Computed values

formula; symmetry; case; theory; remark; result
orthorhombic Hf2 In3 Ir2 Ti1(031) surface; Amm2; terminated by 2 In over In; r2SCAN; -; work function φ 4.34 eV
orthorhombic Cu1 Hf1 S3 Tl1(021) surface; Cmcm; terminated by S over Hf, from the bulk band edges; r2SCAN; -; VBM depth below vacuum 5.37 eV
Heusler YPd2Bi(100) surface; -; terminated by YBi over 2 Pd; r2SCAN; -; work function φ 2.96 eV
double perovskite Ba2YSbO6; Fm-3m; Si on Sb's site; r2SCAN with HSE06 band edges; further charges may be stable; "ZPL energy for electron capture by the 0 charge state 4.31 eV; relaxation energy E_rel (electron capture, initial charge 0) 1.20 eV; mean phonon energy E_ph for capture of an electron by the 0 charge state 60 meV; Huang–Rhys factor S (lower bound, electron capture, q = 0) 20.1; classical nonradiative multiphonon (NMP) barrier for electron capture in charge state 0 2.01 eV; photoluminescence peak energy for radiative recombination of a conduction-band electron with the defect in charge state 0 3.11 eV"